First-principles data

Within CCSD(T)//ωB97X-D3(BJ), the gas-phase dissociative electron attachment e⁻ + AlH3(NEtMe2) → AlH3⁻ + NEtMe2 (remark: not checked against measurements) is found to have a minimum energy thermochemically required for the reaction at 0 K of 1.01 eV.

Within B2GP-PLYP-D3(BJ)//ωB97X-D3(BJ), the gas-phase dissociative ionization e⁻ + HfCl4(thf) → HfCl4 + THF⁺ + 2 e⁻ (thf: tetrahydrofuran) (remark: not checked against measurements) is found to have a minimum energy thermochemically required for the reaction at 0 K of 10.39 eV.